## FrCuUSe3 (Cmcm)
r²SCAN+rVV10 shifted to the HSE06 gap results
calculated onset above band gap: 0.23 eV
onset of direct absorption at 10 per μm: 2.46 eV
direct absorption at 589 nm: 0.00 per μm
efficiency of an ideal solar cell 0.5 μm thick by direct absorption: 13.9 %

## CeCsLiTe3 (P21/m)
r²SCAN+rVV10 shifted to the HSE06 gap results
calculated onset above band gap: 0.24 eV
onset of direct absorption at 10 per μm: 1.82 eV
direct absorption at 589 nm: 19 per μm
efficiency of an ideal solar cell 0.5 μm thick by direct absorption: 26.3 %

## TlPuV2O8 (C2/m)
r²SCAN shifted to the HSE06 gap results
calculated onset above band gap: 0.20 eV
onset of direct absorption at 10 per μm: 3.85 eV
direct absorption at 589 nm: 0.00 per μm
efficiency of an ideal solar cell 0.5 μm thick by direct absorption: 6.9 %

## Cs3Np2ScSe6 (C2/m)
r²SCAN+rVV10 shifted to the HSE06 gap results
calculated onset above band gap: 0.25 eV
onset of direct absorption at 10 per μm: 2.05 eV
direct absorption at 589 nm: 12 per μm
efficiency of an ideal solar cell 0.5 μm thick by direct absorption: 23.9 %

## FrNaPo (P4/nmm)
r²SCAN+rVV10 shifted to the HSE06 gap results
calculated onset above band gap: 0.15 eV
onset of direct absorption at 10 per μm: 2.99 eV
direct absorption at 589 nm: 3.3 per μm
efficiency of an ideal solar cell 0.5 μm thick by direct absorption: 22.1 %

## ordered Na0.5Li0.5AcTe2 (P2/m)
r²SCAN+rVV10 shifted to the HSE06 gap results
calculated onset above band gap: 0.69 eV
onset of direct absorption at 10 per μm: 2.85 eV
direct absorption at 589 nm: 0.00 per μm
efficiency of an ideal solar cell 0.5 μm thick by direct absorption: 6.0 %

## Cr2MnSe4 (C2/m)
r²SCAN shifted to the HSE06 gap results
calculated onset above band gap: 0.41 eV
onset of direct absorption at 10 per μm: 1.88 eV
direct absorption at 589 nm: 17 per μm
efficiency of an ideal solar cell 0.5 μm thick by direct absorption: 22.9 %

## Ga2Mg2Se5 (P-3m1)
r²SCAN+rVV10 shifted to the HSE06 gap results
calculated onset above band gap: 0.73 eV
onset of direct absorption at 10 per μm: 3.20 eV
direct absorption at 589 nm: 0.97 per μm
efficiency of an ideal solar cell 0.5 μm thick by direct absorption: 18.4 %

## AuPb4Rb3 (Pmmn)
r²SCAN shifted to the HSE06 gap results
calculated onset above band gap: 0.29 eV
onset of direct absorption at 10 per μm: 1.24 eV
direct absorption at 589 nm: 44 per μm
efficiency of an ideal solar cell 0.5 μm thick by direct absorption: 18.1 %

## MgNi2Sb2Ti (I-42d)
r²SCAN shifted to the HSE06 gap results
calculated onset above band gap: 0.54 eV
onset of direct absorption at 10 per μm: 1.29 eV
direct absorption at 589 nm: 46 per μm
efficiency of an ideal solar cell 0.5 μm thick by direct absorption: 11.1 %

## BaCs2Cu2F7 (I4/mmm)
r²SCAN shifted to the HSE06 gap results
calculated onset above band gap: 0.11 eV
onset of direct absorption at 10 per μm: 0.69 eV
direct absorption at 589 nm: 0.28 per μm
efficiency of an ideal solar cell 0.5 μm thick by direct absorption: 13.0 %

## As2Ba3S8 (P-3m1)
r²SCAN+rVV10 shifted to the HSE06 gap results
calculated onset above band gap: 0.50 eV
onset of direct absorption at 10 per μm: 3.93 eV
direct absorption at 589 nm: 0.00 per μm
efficiency of an ideal solar cell 0.5 μm thick by direct absorption: 7.1 %

## O5Se2Y2Zr2 (I4/mmm)
r²SCAN shifted to the HSE06 gap results
calculated onset above band gap: 0.62 eV
onset of direct absorption at 10 per μm: 4.31 eV
direct absorption at 589 nm: 0.00 per μm
efficiency of an ideal solar cell 0.5 μm thick by direct absorption: 5.2 %

## marcasite LiO2 (Pnnm)
r²SCAN shifted to the HSE06 gap results
calculated onset above band gap: 0.23 eV
onset of direct absorption at 10 per μm: 2.55 eV
direct absorption at 589 nm: 0.00 per μm
efficiency of an ideal solar cell 0.5 μm thick by direct absorption: 11.9 %

## Pt2Sn2TaY (Pmn21)
r²SCAN shifted to the HSE06 gap results
calculated onset above band gap: 0.58 eV
onset of direct absorption at 10 per μm: 1.97 eV
direct absorption at 589 nm: 28 per μm
efficiency of an ideal solar cell 0.5 μm thick by direct absorption: 17.7 %

## AgLaSe3Sr (Cmcm)
r²SCAN+rVV10 shifted to the HSE06 gap results
calculated onset above band gap: 0.46 eV
onset of direct absorption at 10 per μm: 3.38 eV
direct absorption at 589 nm: 0.00 per μm
efficiency of an ideal solar cell 0.5 μm thick by direct absorption: 7.0 %

## As3TbZn3 (P63/mmc)
r²SCAN shifted to the HSE06 gap results
remark: 4f levels left out
calculated onset above band gap: 1.11 eV
onset of direct absorption at 10 per μm: 2.16 eV
direct absorption at 589 nm: 8.0 per μm
efficiency of an ideal solar cell 0.5 μm thick by direct absorption: 6.9 %

## AlCuLa2S5 (Cmc21)
r²SCAN shifted to the HSE06 gap results
calculated onset above band gap: 0.30 eV
onset of direct absorption at 10 per μm: 3.20 eV
direct absorption at 589 nm: 0.29 per μm
efficiency of an ideal solar cell 0.5 μm thick by direct absorption: 16.1 %

## Li5TcO6 (C2/m)
r²SCAN shifted to the HSE06 gap results
calculated onset above band gap: 0.21 eV
onset of direct absorption at 10 per μm: 2.89 eV
direct absorption at 589 nm: 0.00 per μm
efficiency of an ideal solar cell 0.5 μm thick by direct absorption: 7.0 %

## Cs2S8U3 (C2/m)
r²SCAN+rVV10 shifted to the HSE06 gap results
calculated onset above band gap: 0.00 eV
onset of direct absorption at 10 per μm: 0.53 eV
direct absorption at 589 nm: 1.6 per μm
efficiency of an ideal solar cell 0.5 μm thick by direct absorption: 11.1 %

## Cl8Cu2NaTe (P-1)
r²SCAN+rVV10 shifted to the HSE06 gap results
calculated onset above band gap: 0.06 eV
onset of direct absorption at 10 per μm: 0.89 eV
direct absorption at 589 nm: 1.4 per μm
efficiency of an ideal solar cell 0.5 μm thick by direct absorption: 21.2 %

## Ag2F8Si (C2/m)
r²SCAN shifted to the HSE06 gap results
calculated onset above band gap: 0.15 eV
onset of direct absorption at 10 per μm: 2.78 eV
direct absorption at 589 nm: 0.00 per μm
efficiency of an ideal solar cell 0.5 μm thick by direct absorption: 8.2 %

## CsInP2Se7 (C2)
r²SCAN+rVV10 shifted to the HSE06 gap results
calculated onset above band gap: 0.26 eV
onset of direct absorption at 10 per μm: 2.84 eV
direct absorption at 589 nm: 0.00 per μm
efficiency of an ideal solar cell 0.5 μm thick by direct absorption: 13.6 %

## ClINbSe2 (P-1)
r²SCAN+rVV10 shifted to the HSE06 gap results
calculated onset above band gap: 0.21 eV
onset of direct absorption at 10 per μm: 3.05 eV
direct absorption at 589 nm: 1.5 per μm
efficiency of an ideal solar cell 0.5 μm thick by direct absorption: 18.1 %